First-principles data

Q: What does B2GP-PLYP-D3(BJ)//ωB97X-D3(BJ) give for the gas-phase dissociative ionization e⁻ + Rh(acac)(C2H4)2 → Rh(C2H4)2 + acac⁺ (rearranged) + 2 e⁻ (acac: acetylacetonato) (remark: not checked against measurements)?
A: The thermochemical threshold energy at 0 K is 12.28 eV.

Q: What does r2SCAN on HSE06 geometries give for a Hᵢ-Oᵢ pair in ferroelectric orthorhombic hafnia (charge 0, spin 1/2, about C1 symmetry, nucleus: Hf with 7 O at 2.02 to 2.24 Å, 2.08 Å from the atom with the most spin) (remark: this charge is never the stable one; the electron may be partly the host's own)?
A: The net spin on the atom (in its Voronoi cell) is -0.013 electrons.